Calculated properties

ωB97M-V/SMD//B3LYP-D4 run on the aqueous cleavage of the Hf-O bond of Hf(OH)3-OZr(OH)3 (a cluster model of doped or mixed HfO2) by HF, 3 further explicit waters, etchant at 1 mol/L, a path on which the metal first binds the new group (remark: this method missed its lab check; includes the metal's uptake of water; the metal may hold too few waters; forms with a further bridge, which can be much lower, were left out) finished: electronic energy change from the isolated reactants to transition state 2 (Hf-O bond dissociation) = -153.8 kJ mol⁻¹
ωB97M-V/SMD//B3LYP-D4 run on the aqueous cleavage of the Mo-O bond of MoO2(OH)-OMoO2OH (a cluster model of MoO3) by F⁻, no further explicit waters, etchant at 1 mol/L, a path on which the metal first binds the new group (remark: this method missed its lab check; the vibrations don't confirm a saddle; includes the metal's uptake of water; the metal may hold too few waters; with so few waters the separated reactants lie too high, so the etchant seems too reactive; forms with a further bridge, which can be much lower, were left out) finished: electronic energy change from the isolated reactants to transition state 2 (Mo-O bond dissociation) = -111.3 kJ mol⁻¹